DFT results

Task: estimate the r2SCAN result for NaCl-type AgI(221).
Answer: ionization energy 5.8 eV

Task: estimate the r²SCAN+rVV10 result for the (100) surface of P2O5 (space group Pnma).
Answer: ionization energy 9.9 eV

Q: What does r2SCAN give for Li2Se2O7(010) (space group No. 2)?
A: The ionization energy is 8.3 eV.

Q: What does r2SCAN give for Cs2MnS2(010) (space group No. 72)?
A: The ionization energy is 2.6 eV.

Q: What does r2SCAN give for RbPO3(111) (space group No. 15)?
A: The ionization energy is 6.8 eV.

Q: What does r²SCAN+D4 give for the (0001) surface of Ge3As2Se6 (space group R-3m)?
A: The ionization energy is 5.0 eV.

Task: estimate the r²SCAN+rVV10 result for the (001) surface of AgCu2AsS4 (space group I-42m).
Answer: ionization energy 5.2 eV

Q: What does r²SCAN+rVV10 give for the (0001) surface of alpha-Al2O3 (space group R-3c)?
A: The ionization energy is 6.6 eV.

Task: estimate the r²SCAN+rVV10 result for the (11-20) surface of NaSr2CdSnBi (space group P3m1).
Answer: ionization energy 3.1 eV

Q: What does r2SCAN give for the (100) surface of BeV2O6 (space group P43212)?
A: The ionization energy is 8.8 eV.

Task: estimate the r2SCAN result for the (100) surface of FeN (space group P42/mnm).
Answer: ionization energy 4.4 eV

Q: What does r2SCAN give for the (111) surface of Fr2Te (space group Fm-3m)?
A: The ionization energy is 3.0 eV.

Task: estimate the r2SCAN result for InAl3N4(010) (space group No. 8).
Answer: ionization energy 5.6 eV

Task: estimate the r²SCAN+U result for AgFe4F14(100) (space group No. 11).
Answer: ionization energy 8.3 eV

Task: estimate the r²SCAN+rVV10 result for KNbMoO6(110) (space group No. 76).
Answer: ionization energy 6.9 eV

Q: What does r2SCAN give for Ba2TcO4(001) (space group No. 139)?
A: The ionization energy is 2.2 eV.

Task: estimate the r2SCAN result for the (001) surface of CaSc2O4 (space group Pnma).
Answer: ionization energy 6.0 eV

Q: What does r2SCAN give for the (110) surface of Ga2GeO5 (space group Pnnm)?
A: The ionization energy is 7.9 eV.

Task: estimate the r²SCAN+rVV10 result for BiPaS4(010) (space group No. 26).
Answer: ionization energy 5.3 eV

Task: estimate the r²SCAN+rVV10 result for the (110) surface of ZnF2 (space group Pbcn).
Answer: ionization energy 8.5 eV

Q: What does r2SCAN give for the (001) surface of zavaritskite (BiOF)?
A: The ionization energy is 7.0 eV.

Task: estimate the r2SCAN result for BaCuNbS4(100) (space group No. 82).
Answer: ionization energy 5.8 eV

Q: What does r²SCAN+rVV10 give for Cs8MoAs14O4(10-3) (space group No. 5)?
A: The ionization energy is 3.2 eV.

Q: What does r2SCAN give for the (001) surface of V2O5 (space group Pnma)?
A: The ionization energy is 9.1 eV.

Q: What does r2SCAN give for Ni2In-type SrF2(11-24)?
A: The ionization energy is 6.7 eV.
In the lab, SrF2 (Fm-3m) shows an ionisation energy of 10.96 eV (printed as work function, counted from valence band top).

Q: What does r2SCAN give for CsKCu4F12(100) (space group No. 119)?
A: The ionization energy is 7.2 eV.

Task: estimate the r2SCAN result for LiAsF6(01-12) (space group No. 148).
Answer: ionization energy 10.7 eV

Q: What does r2SCAN give for Li2O(111) (space group No. 225)?
A: The ionization energy is 4.1 eV.

Q: What does r²SCAN+rVV10 give for the (001) surface of NaCdBi (space group P4/nmm)?
A: The ionization energy is 3.0 eV.

Q: What does r²SCAN+rVV10 give for the (010) surface of As2Te3 (space group P21/c)?
A: The ionization energy is 4.9 eV.

Task: estimate the r2SCAN result for Hg3Cd4Te6I2(010) (space group No. 8).
Answer: ionization energy 5.5 eV

Task: estimate the r2SCAN result for CsScO2(010) (space group No. 64).
Answer: ionization energy 4.0 eV